{"formula": "the third transition state in the aqueous cleavage of the Si-N bond of Si(OPO(OH)2)(OH)2-NHSiH3 (a cluster model of nitride in phosphoric acid) by two HF", "case": "3 further explicit waters, etchant at 1 mol/L, its parts already together, associative path; at this point: Si-N breaks", "xc": "B3LYP-D4/C-PCM", "Si-N distance (bond to the leaving group) [Å]": 2.486, "magnitude of the imaginary frequency [cm-1]": 136}